DFT results

With r²SCAN + Boltzmann transport with a constant mean free path, we obtain for Zr5Ni4Al (P4/m) (r2SCAN structure) (remark: not checked against measurements) a transverse orbital magnetoresistance Δρ/ρ at Bλ = 100 T nm (averaged over three axes) of 1.3 %, a transverse orbital magnetoresistance Δρ/ρ at Bλ = 1000 T nm (averaged over three axes) of 39 %, an orbital Δρ/ρ (B ∥ I, three-axis average, Bℓ = 100 T nm) of 0.63 % and an orbital Δρ/ρ (B ∥ I, three-axis average, Bℓ = 1000 T nm) of 15 %.
Calculations on the gas-phase reaction BH3(OMe2) → BH3 + Me2O with a collision-limit estimate on CCSD(T)//PBE0-D3(BJ) (remark: not checked against measurements) yield a log10 of the upper limit to the high-pressure-limit rate constant (s⁻¹) at 200 °C of 8.7, a log10 of the upper limit to the high-pressure-limit rate constant (s⁻¹) at 300 °C of 10.2 and a log10 of the upper limit to the high-pressure-limit rate constant (s⁻¹) at 400 °C of 11.2.
With ωB97M-V/C-PCM//B3LYP-D4, we obtain for the H3PO4-aided aqueous reaction of water with the SiO2 model cluster Si(OSiH3)F2-OSiH3 that breaks the Si–O bond (3 extra explicit H2O, [etchant] = 1 M, associative pathway) (remark: this method missed its lab check; the change with temperature is unreliable) a base-10 logarithm of the per-bond Eyring rate in s⁻¹ at 80 °C and an etchant concentration of 1 mol L⁻¹ of 1.6 and a base-10 logarithm of the per-bond Eyring rate in s⁻¹ at 160 °C and an etchant concentration of 1 mol L⁻¹ of 1.6.
Calculations on the etch step (*Si)2(*SiH)Si(NH2) + H2O(g) + H2O(g) → (*Si)2(*SiH)Si(OH) + H2O(g) + NH3(g) (H2O replacing NH2, with a second H2O as the proton's relay) on slab of Si(100)-(2×1) with one NH2 and one H bonded to every dimer, NH2 lining one side of the row and H the other (computational cell spanning 1.18 nm² in the surface plane) with r²SCAN+rVV10 (remark: not checked against measurements) yield a simultaneous adsorption energy of both reactant molecules (below zero when bound) of -1.16 eV, an overall reaction energy (isolated reactants to isolated products) of -0.43 eV, an energy of the adsorbed products relative to the separated reactants of -1.12 eV and a ΔE for desorbing both volatile reaction products of 0.69 eV.
With r²SCAN+rVV10, we obtain for a free-standing (100) film of 6 cation layers cut from β (C2/m) Ga2O3 (indexed on a 12.2 × 3.0 × 5.8 Å cell, at -2% biaxial strain, bare) (remark: the same calculation in HSE06 missed its lab check; the k-mesh can miss a band edge) an ionisation potential from the bulk valence band maximum averaged over the two faces of 7.38 eV.
With ωB97M-V//ωB97X-D3(BJ), we obtain for the gas-phase DEA channel NbO(NH2)3 + e⁻ → NbO(NH2)2⁻ + NH2 (remark: not checked against measurements; a structure keeps a stray imaginary mode) a thermochemical onset at 0 K of 3.37 eV.
Calculations on aniline adsorbed on (101) face of α-cristobalite (SiO2) bearing 4.9 single silanol groups per square nanometer (cell footprint 1.63 nm²) with transition-state theory on optB88-vdW//r²SCAN+rVV10 (remark: not checked against measurements) yield an activation energy of non-dissociative desorption at 250 °C (Arrhenius) of 0.82 eV, a log10 of the molecular desorption rate constant in s⁻¹ at 150 °C of 7.6, a log10 of the molecular desorption rate constant in s⁻¹ at 250 °C of 9.5, a log10 of the molecular desorption rate constant in s⁻¹ at 350 °C of 10.7 and a log10 of the molecular desorption rate constant in s⁻¹ at 450 °C of 11.6.
Calculations on the reaction Ru(CH2CHCH2)2(cod)* → Ru(CH2CHCH2)(cod)* + CH2CHCH2* on Ru(0001) (cod: 1,5-cyclooctadiene) with harmonic transition-state theory on RPBE//rev-vdW-DF2 (remark: it probably has a faster way to split; only an estimate, as no saddle converged; the reactant is unbound in this method, so this means little) yield a log10 of the rate constant of the forward reaction in s⁻¹ at 200 °C of 9.5, a log10 of the rate constant of the forward reaction in s⁻¹ at 300 °C of 10.2 and a log10 of the rate constant of the forward reaction in s⁻¹ at 400 °C of 10.7.
Calculations on a Zn atom (bonded to 4 O; 3.14 Å from the defect) at an O vacancy (charge 0; the missing O was bonded to 2 Ga and 1 Zn; nearest metals Ga at 1.3 Å, Ga at 1.7 Å, Zn at 2.3 Å, Ga at 3.1 Å and Zn at 3.1 Å) in amorphous In-Ga-Zn-O (In:Ga:Zn = 1:3:6) with HSE06 on r²SCAN geometries (remark: such values missed their lab check; a learned potential made the glass) yield a ⁶⁷Zn quadrupolar coupling constant C_Q of -23.4 MHz.
Calculations on the PH3 adsorption complex on clean Cu(100) (non-dissociative adsorption, θ = 0.99 nm⁻²) with rev-vdW-DF2 (remark: the same calculation in r2SCAN+rVV10 missed its lab check) yield an electronic adsorption energy ΔE_ads, exothermic negative of -0.85 eV.
Calculations on an H atom (neighbours Ga at 1.62 Å (which has 4 O), In at 2.17 Å (5 O); nearest O at 2.46 and 2.49 Å; H at 2.28 Å) at an O vacancy holding two H (charge 0; as two H on metals; the missing O was bonded to 3 In and 1 Ga; nearest metals Ga at 1.9 Å, In at 2.2 Å, In at 2.3 Å, In at 2.5 Å and In at 3.4 Å) in a-InGaO (In:Ga = 2:1) with LAK on r²SCAN geometries (remark: such values missed their lab check, which had only other elements; a learned potential made the glass) yield a ²H QCC (C_Q) of 0.057 MHz and an electric field gradient asymmetry parameter of 0.48.
Calculations on an O atom (bonded to 3 In; 3.06 Å from the defect) at an O vacancy holding one H (charge +1; as H on metal; the missing O was bonded to 2 In and 1 Zn; nearest metals In at 1.9 Å, In at 2.0 Å, In at 3.2 Å, Zn at 3.4 Å and In at 3.4 Å) in amorphous InGaZnO4 of low density (5.53 g/cm³) with r2SCAN (remark: not checked against measurements; a learned potential made the glass; includes a lasting rearrangement of the glass; without the cell's charged background, about 0.2 eV higher per unit of positive charge; with the core hole its sign may differ) yield an O 1s BE shift (initial state only) vs. mean O BE of the defect-free film of -0.76 eV and a ΔEB(O 1s, initial state) with respect to the same site in the defect-free cell of -0.17 eV.